| Compound | Symmetry | System | Theory | Result |
|---|---|---|---|---|
| As5Sc4Ti | - | (100) thin film, approx. thickness: 8 Å, orientation: {310} (parent cubic basis), substitution: Mg for outermost Sc | DFT (PBEsol) | average nearest-neighbour interatomic distance 2.572 Å; geometric thickness (center to center of the outermost atoms) 7.987 Å; substituent–host nearest-neighbor distance in the film 2.646 Å |
| AuIn3Ti4 | P4/mmm, tetragonal | (110)-oriented surface, slab thickness = 6.2 Å | r2SCAN meta-GGA | average nearest-neighbour interatomic distance 2.870 Å; film thickness measured between the outermost atomic centers 4.586 Å; closest atom–atom distance 2.705 Å |
| AsC2SiTi4 | P-6m2, hexagonal | (11-20)-oriented surface, slab thickness = 6.2 Å | r2SCAN meta-GGA | average nearest-neighbour interatomic distance 2.142 Å; film thickness measured between the outermost atomic centers 5.490 Å; closest atom–atom distance 1.996 Å |
| C2N2NbZr3 | R-3m, rhombohedral | (11-20)-oriented surface, slab thickness = 6.4 Å | r2SCAN meta-GGA | average nearest-neighbour interatomic distance 2.143 Å; film thickness measured between the outermost atomic centers 4.760 Å; closest atom–atom distance 2.054 Å |